Simulation summary

intermetallic Ga$_{14}$AlSn (P4/mmm) by r2SCAN meta-GGA → ρλ figure of merit along the worst transport axis 7.19 ×10⁻¹⁶ Ω m²
intermetallic Sc$_7$Mg (I4mm) by r2SCAN meta-GGA → ρλ figure of merit along the worst transport axis 38.4 ×10⁻¹⁶ Ω m²
intermetallic Fe$_2$Ni$_5$Pd$_5$ (C2/m) by r2SCAN meta-GGA → ρλ figure of merit along the worst transport axis 13.1 ×10⁻¹⁶ Ω m², transport spin polarization P$_t$ 73 %
Mg5Ni6Ga (Immm) by r2SCAN meta-GGA → ρλ figure of merit along the worst transport axis 14.4 ×10⁻¹⁶ Ω m², transport spin polarization P$_t$ 50 %
calcium platinum tin silicide (CaPt$_2$SnSi) (P4/nmm) by r2SCAN meta-GGA → ρλ figure of merit along the worst transport axis 40.6 ×10⁻¹⁶ Ω m²
Cu2MgSnSe4 (P-42m) by r2SCAN meta-GGA → ρλ figure of merit along the worst transport axis 633 ×10⁻¹⁶ Ω m²
intermetallic PdPtAuSn (I$\bar{4}$m2) by r2SCAN meta-GGA → ρλ figure of merit along the worst transport axis 11.5 ×10⁻¹⁶ Ω m²
intermetallic ZrAg$_4$ (I4/m) by r2SCAN meta-GGA → ρλ figure of merit along the worst transport axis 31.9 ×10⁻¹⁶ Ω m²
Mg$_4$Ru$_2$GeSi (P$\bar{6}$m2) by r2SCAN meta-GGA → ρλ figure of merit along the worst transport axis 17.6 ×10⁻¹⁶ Ω m²
GdNiZn (P-62m) by r2SCAN meta-GGA → ρλ figure of merit along the worst transport axis 24.4 ×10⁻¹⁶ Ω m²
yttrium iridium gallium silicide (Y$_2$Ir$_4$GaSi$_3$) (P$\bar{4}$m2) by r2SCAN meta-GGA → ρλ figure of merit along the worst transport axis 22.7 ×10⁻¹⁶ Ω m²
barium nickel arsenide (BaNi$_2$As$_4$) (Fddd) by r2SCAN meta-GGA → ρλ figure of merit along the worst transport axis 33.9 ×10⁻¹⁶ Ω m²
intermetallic Gd$_3$Mg$_2$Au$_3$Al (Amm2) by r2SCAN meta-GGA → ρλ figure of merit along the worst transport axis 38.7 ×10⁻¹⁶ Ω m²
intermetallic Zr$_6$IrZn$_5$ (Cmmm) by r2SCAN meta-GGA → ρλ figure of merit along the worst transport axis 32.8 ×10⁻¹⁶ Ω m²
KTcP (P4/nmm) by r2SCAN+rVV10 → ρλ figure of merit along the worst transport axis 57.7 ×10⁻¹⁶ Ω m²
Ag2Te3 (Immm) by r2SCAN+rVV10 → ρλ figure of merit along the worst transport axis 597 ×10⁻¹⁶ Ω m²
Tl$_3$Se$_2$S (Immm) by r2SCAN+rVV10 → ρλ figure of merit along the worst transport axis 27.5 ×10⁻¹⁶ Ω m²
Y2AuZn2 (C2/m) by r2SCAN meta-GGA → ρλ figure of merit along the worst transport axis 25.6 ×10⁻¹⁶ Ω m²
intermetallic WTcIr$_2$ (Cmcm) by r2SCAN meta-GGA → ρλ figure of merit along the worst transport axis 13.3 ×10⁻¹⁶ Ω m²
rubidium nickel rhodium fluoride (Rb$_2$Ni$_3$RhF$_{12}$) (R$\bar{3}$m) by r2SCAN+U → ρλ figure of merit along the worst transport axis 82.7 ×10⁻¹⁶ Ω m², transport spin polarization P$_t$ 100 %
niobium iron palladium antimonide (Nb$_8$Fe$_2$PdSb$_4$) (I$\bar{4}$2m) by r2SCAN meta-GGA → ρλ figure of merit along the worst transport axis 57.7 ×10⁻¹⁶ Ω m²
intermetallic TiCu$_5$In$_2$ (P4/mmm) by r2SCAN meta-GGA → ρλ figure of merit along the worst transport axis 23.7 ×10⁻¹⁶ Ω m²
intermetallic Ag$_2$Au$_3$Sn$_2$ (C2/m) by r2SCAN meta-GGA → ρλ figure of merit along the worst transport axis 15.2 ×10⁻¹⁶ Ω m²
intermetallic Sc$_3$Sn (I4/mmm) by r2SCAN meta-GGA → ρλ figure of merit along the worst transport axis 25.8 ×10⁻¹⁶ Ω m², transport spin polarization P$_t$ 55 %